Task: estimate the rev-vdW-DF2 result for an ordered monolayer of the amine C4H11N (R-NH2 → RNH2*, R = butyl) on bare θ-TaN(0001), ending in Ta (4.48 molecules per nm², 1 per cell) (remark: not checked against measurements; the uncoated surface has a lower, rebuilt form).
Answer: monolayer formation energy per molecule from the uncoated substrate and the vapor (negative values favorable) -1.39 eV and reaction energy per unit area relative to the uncoated surface and gas-phase molecules (negative = favorable) -6.2 eV/nm²

Task: estimate the rev-vdW-DF2 result for an ordered monolayer of the carboxylic acid C13H10O2 (R-COOH → RCOO* + ½ H2, R = biphenyl-4-yl) on Cu(100) (clean surface) (surface density 5.26 molecules per nm², 2 in each cell) (remark: not checked against measurements).
Answer: monolayer formation energy per molecule from the uncoated substrate and the vapor (negative values favorable) -1.51 eV, reaction energy per unit area relative to the uncoated surface and gas-phase molecules (negative = favorable) -8.0 eV/nm² and substrate workfunction (WF) before SAM deposition 4.81 eV

Task: estimate the DD-PBE0 on HSE06 geometries result for a titanium–silicon defect pair (TiSi–SiC) in 4H-carborundum (4H polytype, charge +3, spin 1/2, on the quasi-cubic site of C and the quasi-cubic site of Si, about Cs symmetry, nucleus: Si with 4 C at 1.81 to 1.93 Å, 1 Ti at 2.29 Å and 3 Si at 2.41 to 2.45 Å, part of the defect, 2.29 Å from the atom with the most spin) (remark: the ground state is unsure; the isotropic part lacks core polarization).
Answer: ²⁹Si a_iso 4.13 MHz and anisotropic ²⁹Si hyperfine constant b (A∥ = a + 2b) -0.76 MHz

Q: What does hybrid DFT (HSE06) give for a tantalum–chlorine defect pair (TaZr–ClO) in monoclinic zirconium(IV) oxide (charge -1, spin 1/2, on the O site with 3 Zr at a mean 2.09 Å, about C1 symmetry, nucleus: O with 2 Zr at 2.06 to 2.13 Å and 1 Ta at 2.09 Å, 2.09 Å from the atom with the most spin) (remark: this charge is never the stable one)?
A: The isotropic part of the ¹⁷O hyperfine tensor is 2.69 MHz, the anisotropic part b of the ¹⁷O hyperfine interaction (A∥ = a_iso + 2b) is -2.67 MHz, the Voronoi atomic spin population ρ is 0.025 electrons and the p-orbital spin population in the atom's PAW sphere is -0.001 electrons.

Task: estimate the r2SCAN+rVV10 result for rutile GeO₂ with 0.9 substitutions per nm² (2 F for one O) on its originally clean (110) facet (cell area 1.07 nm²) (remark: from a provisional projection; sensitive to the slab's thickness).
Answer: bond-averaged F-Ge ICOHP for added F atoms with Ge coordination number 2 -4.32 eV and mean ICOBI per F–Ge bond, added F with 2 Ge neighbors 0.36

Q: What does DFT (r2SCAN) give for Re-doped InGaZnO₄ (R3m, 11.1% of Ga sites substituted, 1.4×10²¹ cm⁻³) (Ga and Zn each in their own layers, supercell of neutral dopants, lattice constants from undoped r2SCAN, m dopant site) (remark: not checked against measurements; another form is close in energy, and other methods may prefer it)?
A: The total magnetization per dopant atom is 4 μ_B, the average linear lattice expansion if the cell were free to relax is 0.345 %, the relative c-axis expansion expected on cell optimization is 0.067 %, the basal-plane strain upon cell relaxation is 0.484 %, the linear lattice strain per unit dopant concentration is 2.53 Å³ and the computed ΔEg from dopant-induced strain only is -0.033 eV.

Q: What does r2SCAN+rVV10 give for a short-circuited Re(0001)/ZrO₂(111)/Re(0001) capacitor with a polar Pca2_1 film (film thickness: 6 cation planes, electrodes: hcp Re strained to the film, interfaces: abrupt, single domain, P reference: cubic fluorite) (remark: not checked against measurements)?
A: The normalized out-of-plane polarization P/P_bulk in the middle of the film is 94 %.

Q: What does PBE0-D3(BJ)//ωB97X-D3(BJ) give for the gas-phase dissociative electron attachment e⁻ + Cu(OH)(iPr-amd) → Cu(iPr-amd) + OH⁻ (iPr-amd: N,N'-diisopropylacetamidinato) (remark: not checked against measurements)?
A: The reaction threshold energy from thermochemistry at 0 K is 1.70 eV.